{"formula": "Cs₂Sc₂HfS₆ (cesium scandium hafnium sulfide)", "sg": "C2/m", "xc": "r2SCAN+rVV10 shifted to the HSE06 gap", "direct absorption onset at α = 1 μm⁻¹ [eV]": 3.42, "computed offset of the absorption onset above the band gap [eV]": 0.83, "direct absorption onset at α = 10 μm⁻¹ [eV]": 3.48, "absorption coefficient at 589 nm from direct transitions [per μm]": 0.00, "η_max of an ideal 0.5 μm thick solar cell (direct transitions only) [%]": 1.3}
{"formula": "Na₄Sm₃BiSe₈ (sodium samarium bismuth selenide)", "sg": "R3̄m", "xc": "r2SCAN+rVV10 shifted to the HSE06 gap", "remark": "4f levels left out", "direct absorption onset at α = 1 μm⁻¹ [eV]": 2.97, "computed offset of the absorption onset above the band gap [eV]": 0.21, "direct absorption onset at α = 10 μm⁻¹ [eV]": 3.40, "absorption coefficient at 589 nm from direct transitions [per μm]": 0.00, "η_max of an ideal 0.5 μm thick solar cell (direct transitions only) [%]": 4.5}
{"formula": "RbSeH·H₂O", "sg": "Cmc2₁", "xc": "r2SCAN+rVV10 shifted to the HSE06 gap", "direct absorption onset at α = 1 μm⁻¹ [eV]": 4.64, "computed offset of the absorption onset above the band gap [eV]": 0.54, "direct absorption onset at α = 10 μm⁻¹ [eV]": 5.47, "absorption coefficient at 589 nm from direct transitions [per μm]": 0.00, "η_max of an ideal 0.5 μm thick solar cell (direct transitions only) [%]": 0.0}
{"formula": "Cs3MnBr5", "sg": "I4/mcm", "xc": "r2SCAN+U+rVV10 shifted to the HSE06 gap", "direct absorption onset at α = 1 μm⁻¹ [eV]": 5.07, "computed offset of the absorption onset above the band gap [eV]": 0.12, "direct absorption onset at α = 10 μm⁻¹ [eV]": 5.98, "absorption coefficient at 589 nm from direct transitions [per μm]": 0.00, "η_max of an ideal 0.5 μm thick solar cell (direct transitions only) [%]": 0.0}
{"formula": "γ-Y2Si2O7", "sg": "P21/c", "xc": "r2SCAN shifted to the HSE06 gap", "direct absorption onset at α = 1 μm⁻¹ [eV]": 7.45, "computed offset of the absorption onset above the band gap [eV]": 0.72, "direct absorption onset at α = 10 μm⁻¹ [eV]": 7.80, "absorption coefficient at 589 nm from direct transitions [per μm]": 0.00, "η_max of an ideal 0.5 μm thick solar cell (direct transitions only) [%]": 0.0}
{"formula": "O₁₂PtTe₃Tl₂", "sg": "R3̄m", "xc": "r2SCAN shifted to the HSE06 gap", "direct absorption onset at α = 1 μm⁻¹ [eV]": 3.40, "computed offset of the absorption onset above the band gap [eV]": 0.36, "direct absorption onset at α = 10 μm⁻¹ [eV]": 3.73, "absorption coefficient at 589 nm from direct transitions [per μm]": 0.00, "η_max of an ideal 0.5 μm thick solar cell (direct transitions only) [%]": 1.9}
{"formula": "KLa₅V₂O₁₃ (potassium lanthanum vanadium oxide)", "sg": "C2/m", "xc": "r2SCAN shifted to the HSE06 gap", "direct absorption onset at α = 1 μm⁻¹ [eV]": 4.64, "computed offset of the absorption onset above the band gap [eV]": 0.23, "direct absorption onset at α = 10 μm⁻¹ [eV]": 5.33, "absorption coefficient at 589 nm from direct transitions [per μm]": 0.00, "η_max of an ideal 0.5 μm thick solar cell (direct transitions only) [%]": 0.0}
{"formula": "NiV2O6", "sg": "P-1", "xc": "r2SCAN+U shifted to the HSE06 gap", "direct absorption onset at α = 1 μm⁻¹ [eV]": 3.39, "computed offset of the absorption onset above the band gap [eV]": 0.13, "direct absorption onset at α = 10 μm⁻¹ [eV]": 3.84, "absorption coefficient at 589 nm from direct transitions [per μm]": 0.00, "η_max of an ideal 0.5 μm thick solar cell (direct transitions only) [%]": 1.8}